First-principles data

Formula	Method	Minimum adsorbate–surface N–Rh distance [Å]	Minimum adsorbate–surface Si–Rh distance [Å]	Maximum C-N bond length within the adsorbate [Å]	C–C bond length in the adsorbate [Å]	N–Si bond distance in the adsorbate [Å]
SiN(C(CH$_3$)(NCH$_3$))(CH$_3$)(ad) on the rhodium (111) crystal face	rev-vdW-DF2	2.12	2.24	1.47	1.51	1.77